First-principles data

At the DFT-r2SCAN level, a neutral indium vacancy defect in CuInGeSe₄ in I4̄ (35-atom supercell) shows a mean outward displacement of first-shell atoms from the defect site of -0.178 Å and a largest displacement of a host atom of 0.187 Å. According to DFT-PBEsol, a neutral Hg vacancy in CdHgPI in Pmm2 (32-atom cell) has a mean outward displacement of first-shell atoms from the defect site of -0.018 Å and a largest displacement of a host atom of 0.134 Å. According to DFT-r2SCAN, a neutral iridium vacancy defect in rutile iridium dioxide (24-atom supercell) has a mean outward displacement of first-shell atoms from the defect site of 0.100 Å and a largest displacement of a host atom of 0.140 Å. According to DFT-PBE, neutral niobium on the tantalum site in TaNbP₂ in Imm2 (biaxial ε∥ = -2% on (001) ≡ {001}_tet, 36 atoms/cell) has a mean outward displacement of first-shell atoms from the defect site of -0.001 Å and a largest displacement of a host atom of 0.005 Å. According to DFT-PBE, a neutral silicon vacancy defect in beta-trisilicon tetranitride in P6₃/m (28-atom supercell) has a mean outward displacement of first-shell atoms from the defect site of 0.130 Å and a largest displacement of a host atom of 0.188 Å. According to DFT-PBE, a neutral N vacancy in NbMoCN in P3m1 (36-atom cell) has a mean outward displacement of first-shell atoms from the defect site of 0.077 Å and a largest displacement of a host atom of 0.109 Å. According to DFT-PBEsol, a neutral N vacancy (site 2 of 2) in Nb5C2N3 in P-6m2 (40-atom cell) has a mean outward displacement of first-shell atoms from the defect site of 0.024 Å and a largest displacement of a host atom of 0.024 Å. According to DFT-PBEsol, a neutral magnesium vacancy defect in MgCdTe₂ in P3m1 (36-atom supercell) has a mean outward displacement of first-shell atoms from the defect site of -0.253 Å and a largest displacement of a host atom of 0.308 Å. At the DFT-PBEsol level, a neutral lead vacancy defect in galena (lead sulphide) (32-atom supercell) shows a mean outward displacement of first-shell atoms from the defect site of 0.055 Å and a largest displacement of a host atom of 0.074 Å. At the PBE+D3(BJ) level, a neutral sulfur vacancy defect (next to 4 In) in 3R-indium zinc sulfide (28-atom supercell) shows a mean outward displacement of first-shell atoms from the defect site of -0.260 Å and a largest displacement of a host atom of 1.121 Å. At the DFT-PBE level, neutral mercury on the cadmium site in Hg₂CdTe₃ in C2 (biaxially strained by -1.2% in the (001) plane (ordered-cell indices), supercell of 24 atoms) shows a mean outward displacement of first-shell atoms from the defect site of 0.007 Å and a largest displacement of a host atom of 0.065 Å. At the DFT-r2SCAN level, neutral arsenic on the aluminum site (site 3 of 3) in In₂Al₃As₅ in Cm (30-atom supercell) shows a mean outward displacement of first-shell atoms from the defect site of 0.139 Å and a largest displacement of a host atom of 0.177 Å. According to DFT-PBE, a neutral carbon vacancy defect (site 1 of 3) in Zr₃Ti₂C₅ in C2/m (30-atom supercell) has a mean outward displacement of first-shell atoms from the defect site of 0.108 Å and a largest displacement of a host atom of 0.183 Å. At the DFT-PBEsol level, a neutral Co vacancy (next to 4 Co, 4 Cu and 4 Fe) in Fe2Co3Cu3 in P4mm (32-atom cell) shows a mean outward displacement of first-shell atoms from the defect site of -0.013 Å and a largest displacement of a host atom of 0.029 Å. According to DFT-PBEsol, a neutral oxygen vacancy defect (site 1 of 2) in Mg₂GeSiO₆ in R3 (40-atom supercell) has a mean outward displacement of first-shell atoms from the defect site of -0.015 Å and a largest displacement of a host atom of 0.226 Å. At the DFT-PBE level, a neutral indium vacancy defect (next to 6 In and 6 Ti) in ZrTiInN in P6̄m2 (32-atom supercell) shows a mean outward displacement of first-shell atoms from the defect site of -0.003 Å and a largest displacement of a host atom of 0.049 Å.